Computed values

compound	space group	system	functional	remark	formation energy per atom [eV per atom]
NiSrBaH4	Cmcm, No. 63	-	PET-OMat-S (machine-learned potential)	-	-0.37
AuAg4	I4/mmm	-	DFT (PBEsol)	-	-0.03
PdPt4Ru	P4/mmm, No. 123	-	PET-OMat-S (machine-learned potential)	-	-0.03
Ga3Mn	P4_2/mnm, No. 136	-	DFT (r2SCAN)	-	-0.09
Nb2TaMo3W3	Cm	-	DFT (PBEsol)	-	-0.09
SbSeCl	C2/m, No. 12	isolated sheet, thickness 1 layer	r²SCAN+D3(BJ)-ATM	-	-0.57
Cd3Se2Te	Imm2, No. 44	-	hybrid DFT (HSE06)	-	-0.70
CoRu4Ta2Ti3	P4mm, No. 99	-	DFT (r2SCAN)	-	-0.53
Pd7MgSb2As2	C2/m, No. 12	-	r²SCAN+SOC	doubtful: it includes the strain energy of another functional's geometry	-0.40
ZnBa2Sb2	Cmc2_1, No. 36	-	vdW-DF-cx	doubtful: it includes the strain energy of another functional's geometry	-0.90
RhScSi3	Cmmm, No. 65	-	DFT (r2SCAN)	-	-0.69
InGaS2	P21/m	-	DFT (PBEsol)	-	-0.50
Cu5Zn7Ca2Ge4	Fmm2, No. 42	-	DFT (PBEsol)	-	-0.21
Li6Be3Si2Ge	Imm2	-	optB88-vdW	-	-0.21
SnCs2BrI3	Immm, No. 71	-	PET-OMat-S (machine-learned potential)	-	-1.32
PdNb3S6	R-3, No. 148	-	r²SCAN+D3(BJ)	-	-1.14